DFT results

ReS4TcTl2 (R3) by a learned potential, on a structure that the potential relaxed and DFT didn't → MLIP-relaxed volume (no DFT relaxation) 24.48 Å³/atom, E_f (MLIP energy and geometry, not DFT-relaxed) -0.425 eV atom⁻¹, MLP-predicted formation energy with respect to competing phases for a structure relaxed by the MLP only, without DFT 104 meV atom⁻¹
Co2Ge3Te3 (R-3) by a learned potential, on a structure that the potential relaxed and DFT didn't → MLIP-relaxed volume (no DFT relaxation) 20.44 Å³/atom, E_f (MLIP energy and geometry, not DFT-relaxed) -0.219 eV atom⁻¹, MLP-predicted formation energy with respect to competing phases for a structure relaxed by the MLP only, without DFT 24 meV atom⁻¹
AsInSn2Te2 (P-3m1) by a learned potential, on a structure that the potential relaxed and DFT didn't → MLIP-relaxed volume (no DFT relaxation) 27.56 Å³/atom, E_f (MLIP energy and geometry, not DFT-relaxed) -0.239 eV atom⁻¹, MLP-predicted formation energy with respect to competing phases for a structure relaxed by the MLP only, without DFT 81 meV atom⁻¹
Ge2Pd5Sn (I4/mcm) by a learned potential, on a structure that the potential relaxed and DFT didn't → MLIP-relaxed volume (no DFT relaxation) 15.30 Å³/atom, E_f (MLIP energy and geometry, not DFT-relaxed) -0.533 eV atom⁻¹, MLP-predicted formation energy with respect to competing phases for a structure relaxed by the MLP only, without DFT 79 meV atom⁻¹